Calculated properties

1. PrCrO3 [Pnma], (100) surface: band alignment (HSE06, as a correction to r²SCAN+rVV10) (remark: 4f levels left out) limiting barrier from silicon by HSE06 0.96 eV, barrier for holes from silicon by HSE06 at the most stable face 0.96 eV, barrier for electrons from silicon by HSE06 at the most stable face 2.32 eV